Calculated properties

At the PET-OMAD-S (machine-learned potential) level, Mg3Y4Bi (R-3m) shows an enthalpy of formation of -0.30 eV atom⁻¹.

According to DFT-HSE06, the (11-20) surface of MgCd2ZnS4 (R3m) (6.0 Å film) has an average nearest-neighbor distance ⟨dNN⟩ of 2.391 angstrom, a film thickness measured between the outermost atomic centers of 4.447 angstrom and a minimum interatomic distance of 2.255 angstrom.

According to PET-OMat-S+D3(BJ) (machine-learned potential), the (100) K2NaNbSe4 surface (I-42m) (15.9 Å thick) (remark: doubtful: the cells may differ in a second way, such as a distortion that only some of them made, so their differences needn't come from the stated change) has an E_surf of 0.32 J m-2.

At the OFR2 level, neutral gallium on the aluminum site (next to 4 Al and 8 Cu) in Cu7GaAl4 (P-1) (calculated in a cell of 24 atoms) shows a density of states within about 0.4 eV of the Fermi energy of 0.229 states/eV per atom.